{"compound": "atomic H adsorbed on Si-terminated tetragonal WSi2(112) precovered with 9.6 N per nm²", "system": "1.24 nm² cell", "method": "rev-vdW-DF2", "remark": "the surface itself rearranges; the layer has a lower arrangement that the search missed; may include a further rebuilding of the surface", "nearest-neighbour H_ads–Si_surf distance [Å]": 1.48}